Simulation summary

At the r²SCAN+D3(BJ)-ATM level, monoclinic ordered InP₀.₈Sb₀.₂(010) in Cm (slab thickness = 4.2 Å) shows an E_vac − E_VBM of 5.43 eV.